First-principles data

r²SCAN predicts that Na₂AgNiF₆ (P2₁/c) has a largest atomic moment of 1.71 μB, a magnetisation of 0.00 T, a size of the spin polarisation at Fermi level of 0.00 % and a lead of parallel spins over the best other order of -57.4 meV per magnetic atom.
BEEF-vdW predicts that Sc₃Co₄Pd₂In₂Sn (Immm) (remark: the magnetic order is undecided) has a largest atomic moment of 0.99 μB, a magnetisation of 0.18 T, a size of the spin polarisation at Fermi level of 50 % and a lead of parallel spins over the best other order of 3 meV per magnetic atom.
r²SCAN gives FeCoPt₂ (P4/mmm) a largest atomic moment of 3.28 μB, a magnetisation of 1.28 T and a size of the spin polarisation at Fermi level of 56 %.
r2SCAN+rVV10 predicts that BaWC₂ (Cm) (remark: the magnetic order is undecided) has a largest atomic moment of 0.12 μB, a magnetisation of 0.01 T and a size of the spin polarisation at Fermi level of 13 %.